Simulation summary

| compound | space group | case | functional | result |
|---|---|---|---|---|
| Cu2As | P4/nmm | - | PET-OMat-S (machine-learned potential) | heat of formation 0.02 eV per atom |
| Ti3Ta3C4Si2 | P3m1 | (0001) in-plane biaxial strain of -1.6% | GGA-PBE | cell volume per atom 12.4 Å³ per atom |